Calculated properties

Au1 La1 Sb2 Zn1 (space group #156) by PET-OMat-S (machine-learned potential) → E_form -0.58 eV atom⁻¹